otherwise H-covered Si(001)-2×1, with its top layer of Ge, band of the twist of BH2 bonded to two Ge (mixed with the wag of H bonded to B and Ge; one mode per cell) at the reacting site after the step B2H6(g) → BH3* + BH3(g) (at the two atoms of one dimer (bare Ge and bare Ge)), 2.4 nm² cell by rev-vdW-DF2 (remark: the product may have lower forms) -> vibrational frequency in the harmonic approximation 924 cm-1